{"compound": "cubic BaO(100) on a trigonal Te(101̄0) substrate", "method": "r2SCAN+rVV10", "work of separation (WoS) [J/m2]": 0.472, "shortest film–substrate distance [Å]": 2.00, "potential step due to the interface dipole [eV]": -1.74}
{"compound": "tetragonal Si₃Ge(112) [diamond structure (110)] on an orthorhombic AlGaN₂(100) [wurtzite (11-20)] substrate", "method": "r2SCAN+rVV10", "work of separation (WoS) [J/m2]": 2.45, "shortest film–substrate distance [Å]": 1.78, "potential step due to the interface dipole [eV]": 0.579}